optB88-vdW//rev-vdW-DF2 run on ligand-dissociation step Ru(cyclo[CH₂CHCHCHCHCH])* ⟶ Ru* + cyclo[CH₂CHCHCHCHCH]* at the Ru(101̄5) surface (remark: the same calculation in rev-vdW-DF2 missed its lab check; DFT didn't follow the whole path) finished: activation barrier from the adsorbed reactant = 1.13 eV
rev-vdW-DF2 run on dissociation of adsorbed Mo(NO) into Mo* and NO* on Mo(321) (remark: this method missed its lab check; a ligand is bound by another atom than usual) finished: activation barrier from the adsorbed reactant = 0.61 eV